Computed values

Calculations on cyclo[CH₂CH₂CH₂CHCHCH]* → chd* + H* on Ru(0001) (chd: 1,3-cyclohexadiene) with harmonic transition-state theory on r²SCAN+rVV10//rev-vdW-DF2 (remark: the same calculation in rev-vdW-DF2 missed its lab check on barriers) yield a log10 of the forward rate constant in s⁻¹ (200 °C) of 9.6, a log10 of the forward rate constant in s⁻¹ (300 °C) of 10.2, a log10 of the forward rate constant in s⁻¹ (400 °C) of 10.7 and a log10 of the backward rate constant in s⁻¹ (300 °C, per site at unit coverages) of 6.1.

With r²SCAN, we obtain for low-density a-InGaZnO₄ (5.53 g/cm³) with interstitial O (net charge -1, O-In bond distances: 2.04/2.06/2.11 Å) (remark: a learned potential made the glass) a Bader charge of that O of -1.24 e.